WN2 in P-6m2 by DFT (r2SCAN) => static k value 13.3
W₂Re₂Se₇Te in Pm, No. 6 by PBE+D3(BJ) => E_f -0.33 eV per atom